Calculated properties

At the r2SCAN+D3(BJ) level, W4S5Se3 (Pm) (under biaxial strain of +3% in the (001) plane, other dimensions fixed) shows an orientationally averaged effective hole mass (harmonic average) of 0.648 m_e, an elastic strain energy of 28.23 meV/atom and an average in-plane normal stress (+ tensile, − compressive) of 7.610 GPa.